SiH3N(CH3)2 adsorbed on Si-terminated tetragonal WSi2(112) precovered with 4.8 CH3 per nm², 1.24 nm² cell | rev-vdW-DF2 | adsorbate C–N bond length: 1.45 Å | adsorbate N–Si bond length: 1.72 Å | d_max(Si-H) within the adsorbate: 1.51 Å